Within r2SCAN+rVV10, Sn3Cl8 (P21/c) is found to have an average distance between Sn and its 3 nearest neighbours of 2.574 angstrom.
Within SevenNet-0 (machine-learned potential), the N(C) defect in BCRhY (P4/nmm) (1 out of 8) is found to have an energy of substitution of -2.10 eV.
Within r2SCAN meta-GGA, the neutral V(Zr) defect in zirconium aluminum nitride (Zr₂AlN) (R3̄m) (52-atom cell, μ_i = μ_i(pure element)) (remark: doubtful) is found to have an E_f of 2.97 eV.
Within PET-OMat-S (machine-learned potential), the Cd(In) defect in AsH₂InO₅ (P1̄) (1 out of 4) is found to have an energy of substitution of 2.56 eV.